Calculated properties

Compound & Space group & Case & Method & Result \\
\hline
In2GaAlAs4 & Cm & on the lattice of In2GaAlP4 & DFT-PBE & calculated band gap E$_g$ 0.66 eV \\
InGa$_3$N$_3$Sb & P3m1 & - & GFN1-xTB (tight binding) & volume 15.6 Å3/atom \\
ordered W$_{0.5}$Mo$_{0.5}$N & Pmm2 & - & DFT-PBEsol & cell length a 2.843 angstrom; lattice parameter b 2.850 angstrom; unit cell dimension c 4.928 angstrom; density ρ 12.80 g cm⁻³; ⟨d$_{NN}$⟩ 2.158 angstrom; shortest W–X distance (X in the first shell) 2.143 angstrom \\
zinc-blende GaN & F-43m & +2.25% uniaxial strain along [111], other dimensions held & MACE-MPA-0+D3(BJ) (machine-learned potential) & E$_{strained}$ − E$_{unstrained}$ 6.427 meV per atom; axial stress under uniaxial loading (tensile positive) 7.994 GPa \\